Simulation summary

Crystal	Case	Method	Remark	Result
amorphous In-Zn-O with In:Zn = 5:1	In atom (bonded to 5 O at 2.07 to 2.23 Å), melt-quench model no. 5, without defects	LAK on r2SCAN geometries	such values missed their lab check, which had only other elements; a learned potential made the glass	quadrupole coupling constant C_Q of ¹¹⁵In -147 MHz
V_Ga near the Al2O3/In0.5Ga0.5As(110) interface	5.0 Å into the In0.5Ga0.5As from interface 1, the upper (110) face of In0.5Ga0.5As against Al2O3, at a site bonded to 4 As, Fermi level at the VBM of In0.5Ga0.5As, against α-Ga	HISS	one site in one model; not converged with the cell's size; a hybrid's energy for a metal is a doubtful reference; not checked against measurements	defect formation energy in charge state -2 4.42 eV